Calculated properties

According to HSE06+D3, Al₆Te₂Se₃S (P3m1, no. 156) has an electron effective mass of 0.45 m_e.

According to rVV10, C₂As₄O₄Se₃ (C2/c, no. 15) has an electron effective mass of 1.45 m_e.

According to PBEsol, NbTaAl₂O₈ (Cm, no. 8) (-3% biaxial strain parallel to (100)) (remark: doubtful) has an electron effective mass of 1.67 m_e.

According to r2SCAN, Mg₆SSeTe₄ (P3m1, no. 156) (applied [0001]–[112̄0] shear of +2.25%) has an electron effective mass of 0.28 m_e.

At the r2SCAN level, BeNaKGeBr₆ (R3, no. 146) shows an electron effective mass of 1.08 m_e.

At the GLLB-SC level, AlGaP₂ (P3m1, no. 156) (-2% biaxial strain parallel to (0001)) shows an electron effective mass of 0.29 m_e.

At the r2SCAN+D3(BJ) level, AsFCl₂ (Cm, no. 8) (under an applied pressure of 2 GPa) (remark: doubtful: it relaxed to a cell whose proportions differ from the given one's by over 8%) shows an electron effective mass of 0.87 m_e.

According to HSE06, Mo₂W₂SeTe₇ (P3m1, no. 156) (+1% uniaxial strain parallel to [11̄00]) has an electron effective mass of 0.63 m_e.

According to r2SCAN, SnZn₂GeN₄ (Pmn2₁, no. 31) (+0.75% biaxial strain parallel to (010)) has an electron effective mass of 0.12 m_e.

According to rev-vdW-DF2, CSe (Pnma, no. 62) (under an applied pressure of 1 GPa) has an electron effective mass of 0.92 m_e.

According to PBEsol, HgMg₅SSe₅ (R3, no. 146) has an electron effective mass of 0.17 m_e.

At the WC level, half-Heusler PtTiGe (F4̄3m, no. 216) shows an electron effective mass of 0.54 m_e.

According to PBEsol, AlCuMg₂S₄ (I4̄2m, no. 121) has an electron effective mass of 0.23 m_e.

According to r2SCAN, C2H6N4Se2 (P21/c) has an electron effective mass of 3.67 m_e.

At the rVV10 level, C10H4F2O2S (Pnma) (at 1.5 GPa) shows an electron effective mass of 2.15 m_e.

At the r2SCAN level, NaBrF2 (R-3m) (at 10 GPa) shows an electron effective mass of 0.75 m_e.

According to MS0, TlRhNbLi (F4̄3m, no. 216) (remark: doubtful) has an electron effective mass of 0.75 m_e.

At the mBEEF level, ScZrTaO6 (P42nm) (+0.75% shear strain between [001] and [110]) shows an electron effective mass of 1.64 m_e.

According to r2SCAN, Li₄CaSb₂ (R3̄m, no. 166) has an electron effective mass of 0.38 m_e.

According to HSE12, In₈As₇Sb (P4̄m2, no. 115) has an electron effective mass of 0.03 m_e.

At the PBEsol level, Ca₃BaLiB₃N₆ (R3̄m, no. 166) shows an electron effective mass of 0.40 m_e.

At the BEEF-vdW level, Ca₃PbS₄ (Cmmm, no. 65) shows an electron effective mass of 0.55 m_e.

According to LDA, cubic PbCsBr₃ (+1% uniaxial strain parallel to [110]) (remark: doubtful: the result may have an error that comes from the set-up or the analysis) has an electron effective mass of 0.18 m_e.

According to HSE06, K₂TeBr₄I₂ (C2/m, no. 12) (-3% biaxial strain parallel to (010)) has an electron effective mass of 0.56 m_e.